Computed values

With rev-vdW-DF2, we obtain for an ordered monolayer of the thiol C6H6S (R-SH → RS* + ½ H2, R = phenyl) on adsorbate-free Ti(0001) surface (3.85 × 10¹⁴ molecules/cm², 2 per cell) (remark: this kind of calculation missed its lab check; r2SCAN+rVV10's magnetism here may be an artefact; such tilts were far too large; a ring has leant over, and binds through its carbons; a packing with broken molecules is lower, so the layer may not last; without spin, though the layer may be magnetic) an average tail tilt angle from the surface normal of 48.5 deg. Calculations on an ordered monolayer of the amine C8H19N (R-NH2 → RNH2*, R = octyl) on uncoated θ-TaN(0001) whose outermost layer is Ta (5.38 × 10¹⁴ molecules/cm², 2 per cell) with rev-vdW-DF2 (remark: this kind of calculation missed its lab check; such tilts were far too large) yield an average tail tilt angle from the surface normal of 24.5 deg. Calculations on an ordered monolayer of the thiol C7H8S (R-SH → RS* + ½ H2, R = benzyl) on adsorbate-free Al(111) surface (4.15 × 10¹⁴ molecules/cm², 2 per cell) with rev-vdW-DF2 (remark: this kind of calculation missed its lab check; such tilts were far too large) yield an average tail tilt angle from the surface normal of 25 deg. With rev-vdW-DF2, we obtain for an ordered monolayer of the amine C18H39N (R-NH2 → RNH2*, R = octadecyl) on bare Pt(111) (4.28 molecules per nm², 2 per cell) (remark: this kind of calculation missed its lab check; such tilts were far too large) an average tail tilt angle from the surface normal of 40.5 deg. With rev-vdW-DF2, we obtain for an ordered monolayer of the alcohol C10H5F17O (R-OH → RO* + ½ H2, R = 1H,1H,2H,2H-perfluorodecyl) on bare Rh(111) (3.22 molecules per nm², 2 per cell) (remark: this kind of calculation missed its lab check; such tilts were far too large) an average tail tilt angle from the surface normal of 36.5 deg. With rev-vdW-DF2, we obtain for an ordered monolayer of the phosphonic acid C11H23O3P (R-PO(OH)2 → RPO3H* + ½ H2, R = undec-10-enyl) on bare RuAl(110) (3.19 molecules per nm², 2 per cell) (remark: this kind of calculation missed its lab check; r2SCAN+rVV10's magnetism here may be an artefact; such tilts were far too large) an average tail tilt angle from the surface normal of 58.5 deg. With rev-vdW-DF2, we obtain for an ordered monolayer of the sulfonic acid C8H18O3S (R-SO3H → RSO3* + ½ H2, R = octyl) on bare TiN(100) (3.2 molecules per nm², 2 per cell) (remark: this kind of calculation missed its lab check; such tilts were far too large) an average tail tilt angle from the surface normal of 57.5 deg. With rev-vdW-DF2, we obtain for an ordered monolayer of the alkyne C10H18 (C-H* + R-C≡CH → C-CH=CHR*, R = octyl) on diamond(111), with one H on each top C atom (5.21 molecules per nm², 2 per cell) (remark: this kind of calculation missed its lab check; such tilts were far too large) an average tail tilt angle from the surface normal of 25.5 deg. Calculations on an ordered monolayer of the alkyne C14H26 (R-C≡CH → RCC* + ½ H2, R = dodecyl) on adsorbate-free Ta(110) surface (3.72 × 10¹⁴ molecules/cm², 2 per cell) with rev-vdW-DF2 (remark: this kind of calculation missed its lab check; such tilts were far too large) yield an average tail tilt angle from the surface normal of 49 deg. Calculations on an ordered monolayer of the alcohol C12H26O (R-OH → RO* + ½ H2, R = dodecyl) on adsorbate-free Cu(100) surface (5.26 × 10¹⁴ molecules/cm², 2 per cell) with rev-vdW-DF2 (remark: this kind of calculation missed its lab check; such tilts were far too large) yield an average tail tilt angle from the surface normal of 29.5 deg. With rev-vdW-DF2, we obtain for an ordered monolayer of the amine C12H27N (R-NH2 → RNH2*, R = dodecyl) on clean (100) facet of MgO (3.25 × 10¹⁴ molecules/cm², 2 per cell) (remark: this kind of calculation missed its lab check; such tilts were far too large) an average tail tilt angle from the surface normal of 56 deg. Calculations on an ordered monolayer of the amine C6H7N (R-NH2 → RNH2*, R = phenyl) on adsorbate-free Ni(111) surface (4.81 × 10¹⁴ molecules/cm², 2 per cell) with rev-vdW-DF2 (remark: this kind of calculation missed its lab check; such tilts were far too large) yield an average tail tilt angle from the surface normal of 39 deg. With rev-vdW-DF2, we obtain for an ordered monolayer of the phosphonic acid C18H39O3P (R-PO(OH)2 → RPO3H* + H*, R = octadecyl, H* on a surface anion) on bare β-Ga2O3(010) (4.37 molecules per nm², 3 per cell) (remark: this kind of calculation missed its lab check; such tilts were far too large; protons moved, so the layer isn't quite the equation's product) an average tail tilt angle from the surface normal of 36.7 deg. Calculations on an ordered monolayer of the carboxylic acid C7H6O2 (R-COOH → RCOO* + ½ H2, R = phenyl) on clean (110) facet of NiAl (4.33 × 10¹⁴ molecules/cm², 2 per cell) with rev-vdW-DF2 (remark: this kind of calculation missed its lab check; such tilts were far too large) yield an average tail tilt angle from the surface normal of 12 deg. Calculations on an ordered monolayer of the carboxylic acid C7HF5O2 (R-COOH → RCOO* + ½ H2, R = pentafluorophenyl) on bare Au(111) (3.43 molecules per nm², 2 per cell) with rev-vdW-DF2 (remark: this kind of calculation missed its lab check; such tilts were far too large; without the herringbone reconstruction) yield an average tail tilt angle from the surface normal of 5.5 deg. With rev-vdW-DF2, we obtain for an ordered monolayer of the carboxylic acid C5H10O2 (R-COOH → RCOO* + ½ H2, R = butyl) on bare Pd(111) (4.36 molecules per nm², 2 per cell) (remark: this kind of calculation missed its lab check; r2SCAN+rVV10's magnetism here may be an artefact; such tilts were far too large) an average tail tilt angle from the surface normal of 54.5 deg. Calculations on an ordered monolayer of the phosphonic acid C6H6F9O3P (R-PO(OH)2 → RPO3H* + H*, R = 1H,1H,2H,2H-perfluorohexyl, H* on a surface anion) on pristine m-WO3(001) (3.69 × 10¹⁴ molecules/cm², 2 per cell) with rev-vdW-DF2 (remark: this kind of calculation missed its lab check; such tilts were far too large; protons moved, so the layer isn't quite the equation's product) yield an average tail tilt angle from the surface normal of 20 deg. Calculations on an ordered monolayer of the phosphonic acid C6H7O3P (R-PO(OH)2 → RPO3H* + H*, R = phenyl, H* on a surface anion) on bare wurtzite ZnO(10-10) (3.98 × 10¹⁴ molecules/cm², 2 per cell) with rev-vdW-DF2 (remark: this kind of calculation missed its lab check; such tilts were far too large; protons moved, so the layer isn't quite the equation's product) yield an average tail tilt angle from the surface normal of 20 deg. Calculations on an ordered monolayer of the carboxylic acid C13H10O2 (R-COOH → RCOO* + ½ H2, R = biphenyl-4-yl) on bare Co(0001) (3.81 molecules per nm², 2 per cell) with rev-vdW-DF2 (remark: this kind of calculation missed its lab check; such tilts were far too large) yield an average tail tilt angle from the surface normal of 26.5 deg. Calculations on an ordered monolayer of the thiol C12H10S (R-SH → RS* + H*, R = biphenyl-4-yl, H* on a surface anion) on bare rutile TiO2(110) (3.49 molecules per nm², 2 per cell) with rev-vdW-DF2 (remark: this kind of calculation missed its lab check; sensitive to the slab's thickness; such tilts were far too large) yield an average tail tilt angle from the surface normal of 42.5 deg.